First-principles data

Hf0.5Zr0.5O2 (polar orthorhombic, No. 29) doped with Al and Ta on 6.25% and 6.25% of the cation sites respectively, (001)-oriented film, ε = -2% (biaxial), one Hf14Zr14Al2Ta2O64 special quasirandom structure, monodomain, x1 along the long cell axis, x3 along P referenced to fluorite | r²SCAN+rVV10 (remark: not checked against measurements) | clamped-film piezoelectric coefficient d33,f along the film normal -2.14 pm/V
wz-AlN:Ca,Si with 8.33% Ca and 8.33% Si as percentages of all cation sites, (0001)-oriented film at -3% biaxial strain, single Al40Ca4Si4N48 special quasirandom structure, monodomain | LDA (remark: the same calculation in r2SCAN+rVV10 missed its lab check) | clamped-film piezoelectric coefficient d33,f along the film normal 2.72 pm/V
polar orthorhombic (Pca21) HfO2, (001) film at +2% biaxial strain, single domain, axis 1 the long one and 3 along the polarization as counted from fluorite | r2SCAN (remark: not checked against measurements) | clamped-film piezoelectric coefficient d33,f along the film normal -5.44 pm/V
Pca2_1 ZrO2:(La,Gd) with 6.25% La and 6.25% Gd on the cation sublattice and 3.12% charge-compensating V_O on the O sublattice, mechanically free, single Zr28La2Gd2O62 SQS, monodomain, long axis as 1, polarization as 3, sign of P taken from the fluorite reference | r²SCAN+rVV10 (remark: not checked against measurements; the polar phase is strongly distorted; functionals disagree widely) | d33,f (clamped film, along c) 2.39 pm/V
B-doped wurtzite Al0.67Sc0.33N with B on 16.7% of cation sites, (0001)-oriented film at -1% biaxial strain, single Al24Sc16B8N48 special quasirandom structure, monodomain | r2SCAN (remark: the same calculation in r2SCAN+rVV10 missed its lab check) | clamped-film piezoelectric coefficient d33,f along the film normal 8.79 pm/V
polar orthorhombic Hf0.5Zr0.5O2 (space group 29) with cation-site Y at 6.25% and compensating O vacancies on 1.56% of the O sublattice, (001)-oriented film, ε = -2% (biaxial), one Hf15Zr15Y2O63 special quasirandom structure, monodomain, x1 along the long cell axis, x3 along P referenced to fluorite | PBEsol (remark: not checked against measurements) | clamped-film piezoelectric coefficient d33,f along the film normal -2.04 pm/V
polar orthorhombic Hf0.5Zr0.5O2 (space group 29) with cation-site Al at 6.25% and compensating O vacancies on 1.56% of the O sublattice, (111)-oriented film, ε = -1% (biaxial), one Hf15Zr15Al2O63 special quasirandom structure, monodomain, x1 along the long cell axis, x3 along P referenced to fluorite | r2SCAN (remark: not checked against measurements) | clamped-film piezoelectric coefficient d33,f along the film normal -6.96 pm/V
HfO2 (polar orthorhombic, No. 29) doped with La and Nb on 6.25% and 6.25% of the cation sites respectively, (001)-oriented film, ε = +2% (biaxial), one Hf28La2Nb2O64 special quasirandom structure, monodomain, x1 along the long cell axis, x3 along P referenced to fluorite | r²SCAN+rVV10 (remark: not checked against measurements) | clamped-film piezoelectric coefficient d33,f along the film normal -7.09 pm/V
wz-AlN:Mg,Zr with 16.7% Mg and 16.7% Zr as percentages of all cation sites, (0001)-oriented film at -3% biaxial strain, single Al32Mg8Zr8N48 special quasirandom structure, monodomain | PBEsol (remark: the same calculation in r2SCAN+rVV10 missed its lab check) | clamped-film piezoelectric coefficient d33,f along the film normal 5.81 pm/V
Sc-doped wurtzite GaN with Sc on 41.7% of cation sites, (0001)-oriented film at 0% biaxial strain, single Ga28Sc20N48 special quasirandom structure, monodomain | LDA (remark: the same calculation in r2SCAN+rVV10 missed its lab check) | clamped-film piezoelectric coefficient d33,f along the film normal 10.81 pm/V
Lu-doped wurtzite AlN with Lu on 16.7% of cation sites, (0001)-oriented film at -2% biaxial strain, single Al40Lu8N48 special quasirandom structure, monodomain | r²SCAN+rVV10 (remark: this method missed its lab check) | clamped-film piezoelectric coefficient d33,f along the film normal 4.02 pm/V
polar orthorhombic Hf0.5Zr0.5O2 (space group 29) with cation-site Ga at 6.25% and compensating O vacancies on 1.56% of the O sublattice, (001)-oriented film, ε = +1% (biaxial), one Hf15Zr15Ga2O63 special quasirandom structure, monodomain, x1 along the long cell axis, x3 along P referenced to fluorite | r2SCAN (remark: not checked against measurements) | clamped-film piezoelectric coefficient d33,f along the film normal -3.93 pm/V
La-doped wurtzite AlN with La on 33.3% of cation sites, (0001)-oriented film at -1% biaxial strain, single Al32La16N48 special quasirandom structure, monodomain | LDA (remark: the same calculation in r2SCAN+rVV10 missed its lab check) | clamped-film piezoelectric coefficient d33,f along the film normal 4.80 pm/V
polar orthorhombic Hf0.5Zr0.5O2 with Sn substituting for 6.25% of the cations, (001)-oriented film, ε = 0% (biaxial), one Hf15Zr15Sn2O64 special quasirandom structure, monodomain, x1 along the long cell axis, x3 along P referenced to fluorite | r²SCAN+rVV10 (remark: not checked against measurements) | clamped-film piezoelectric coefficient d33,f along the film normal -4.72 pm/V
polar orthorhombic HfO2 with Ce substituting for 6.25% of the cations, (001)-oriented film, ε = -1% (biaxial), one Hf30Ce2O64 special quasirandom structure, monodomain, x1 along the long cell axis, x3 along P referenced to fluorite | PBEsol (remark: not checked against measurements) | clamped-film piezoelectric coefficient d33,f along the film normal -2.85 pm/V
polar orthorhombic Hf0.5Zr0.5O2 (space group 29) with cation-site Mg at 3.12% and compensating O vacancies on 1.56% of the O sublattice, (111)-oriented film, ε = +2% (biaxial), one Zr16Hf15MgO63 special quasirandom structure, monodomain, x1 along the long cell axis, x3 along P referenced to fluorite | LDA (remark: not checked against measurements) | clamped-film piezoelectric coefficient d33,f along the film normal 2.88 pm/V
polar orthorhombic ZrO2 (space group 29) with cation-site Sc at 6.25% and compensating O vacancies on 1.56% of the O sublattice, (001)-oriented film, ε = +1% (biaxial), one Zr30Sc2O63 special quasirandom structure, monodomain, x1 along the long cell axis, x3 along P referenced to fluorite | r2SCAN (remark: not checked against measurements) | clamped-film piezoelectric coefficient d33,f along the film normal -4.40 pm/V
wurtzite AlN with Sc on 16.7% of the cation sites, (0001) film at -2% biaxial strain, one quasi-random Al40Sc8N48 cell, single domain | PBEsol (remark: not checked against measurements) | clamped-film piezoelectric coefficient d33,f along the film normal 4.77 pm/V
La-doped wurtzite GaN with La on 33.3% of cation sites, (0001)-oriented film at +1% biaxial strain, single Ga32La16N48 special quasirandom structure, monodomain | PBEsol (remark: the same calculation in r2SCAN+rVV10 missed its lab check) | clamped-film piezoelectric coefficient d33,f along the film normal 7.03 pm/V
wz-GaN:Ca,Ti with 16.7% Ca and 16.7% Ti as percentages of all cation sites, (0001)-oriented film at +2% biaxial strain, single Ga32Ca8Ti8N48 special quasirandom structure, monodomain | LDA (remark: the same calculation in r2SCAN+rVV10 missed its lab check) | clamped-film piezoelectric coefficient d33,f along the film normal 7.93 pm/V
wurtzite Al0.75Sc0.25N with Mg on 18.8% of the cation sites and compensating vacancies on 6.25% of the N sites, stress-free, one quasi-random Al27Sc12Mg9N45 cell, single domain | HSE06 (remark: the same calculation in r2SCAN+rVV10 missed its lab check) | d33,f (clamped film, along c) 34.31 pm/V
polar orthorhombic ZrO2 (space group 29) with cation-site Sr at 3.12% and compensating O vacancies on 1.56% of the O sublattice, (001)-oriented film, ε = -1% (biaxial), one Zr31SrO63 special quasirandom structure, monodomain, x1 along the long cell axis, x3 along P referenced to fluorite | LDA (remark: not checked against measurements) | clamped-film piezoelectric coefficient d33,f along the film normal -4.08 pm/V
polar orthorhombic (Pca21) Hf0.5Zr0.5O2 with La on 12.5% of the cation sites and compensating vacancies on 3.12% of the O sites, (111) film at 0% biaxial strain, one quasi-random Hf14Zr14La4O62 cell, single domain, axis 1 the long one and 3 along the polarization as counted from fluorite | r2SCAN (remark: not checked against measurements; functionals disagree widely) | clamped-film piezoelectric coefficient d33,f along the film normal -2.88 pm/V
La-doped wurtzite Al0.67Sc0.33N with La on 16.7% of cation sites, (0001)-oriented film at -3% biaxial strain, single Al24Sc16La8N48 special quasirandom structure, monodomain | PBEsol (remark: the same calculation in r2SCAN+rVV10 missed its lab check) | clamped-film piezoelectric coefficient d33,f along the film normal 8.20 pm/V
w-ZnO, (0001) film, +1% biaxial strain, single-domain | LDA (remark: not checked against measurements; may be wrong, to judge by measurements) | clamped-film piezoelectric coefficient d33,f along the film normal 6.64 pm/V
polar orthorhombic (Pca21) Hf0.5Zr0.5O2 with La on 6.25% of the cation sites and P on 6.25% of the cation sites, stress-free, one quasi-random Hf14Zr14La2P2O64 cell, single domain, axis 1 the long one and 3 along the polarization as counted from fluorite | HSE06 (remark: not checked against measurements; the polar phase is strongly distorted; a more distorted form of the stress-free polar phase is lower; functionals disagree widely) | d33,f (clamped film, along c) 1.28 pm/V
Ga-doped wurtzite Al0.67Sc0.33N with Ga on 8.33% of cation sites, (0001)-oriented film at -2% biaxial strain, single Al28Sc16Ga4N48 special quasirandom structure, monodomain | PBEsol (remark: the same calculation in r2SCAN+rVV10 missed its lab check) | clamped-film piezoelectric coefficient d33,f along the film normal 7.34 pm/V
In-doped wurtzite GaN with In on 8.33% of cation sites, (0001)-oriented film at +1% biaxial strain, single Ga44In4N48 special quasirandom structure, monodomain | PBEsol (remark: the same calculation in r2SCAN+rVV10 missed its lab check) | clamped-film piezoelectric coefficient d33,f along the film normal 2.66 pm/V
polar orthorhombic (Pca21) HfO2 with Ca on 3.12% of the cation sites and compensating vacancies on 1.56% of the O sites, (001) film at +2% biaxial strain, one quasi-random Hf31CaO63 cell, single domain, axis 1 the long one and 3 along the polarization as counted from fluorite | r2SCAN (remark: not checked against measurements) | clamped-film piezoelectric coefficient d33,f along the film normal -5.80 pm/V
polar orthorhombic Hf0.5Zr0.5O2 with Ce substituting for 12.5% of the cations, (001)-oriented film, ε = 0% (biaxial), one Hf14Zr14Ce4O64 special quasirandom structure, monodomain, x1 along the long cell axis, x3 along P referenced to fluorite | r²SCAN+rVV10 (remark: not checked against measurements) | clamped-film piezoelectric coefficient d33,f along the film normal -4.39 pm/V
HfO2 (polar orthorhombic, No. 29) doped with La and Ta on 6.25% and 6.25% of the cation sites respectively, (001)-oriented film, ε = 0% (biaxial), one Hf28La2Ta2O64 special quasirandom structure, monodomain, x1 along the long cell axis, x3 along P referenced to fluorite | r²SCAN+rVV10 (remark: not checked against measurements) | clamped-film piezoelectric coefficient d33,f along the film normal -4.19 pm/V
polar orthorhombic Hf0.5Zr0.5O2 with Ge substituting for 6.25% of the cations, (111)-oriented film, ε = 0% (biaxial), one Hf15Zr15Ge2O64 special quasirandom structure, monodomain, x1 along the long cell axis, x3 along P referenced to fluorite | PBEsol (remark: not checked against measurements) | clamped-film piezoelectric coefficient d33,f along the film normal -3.64 pm/V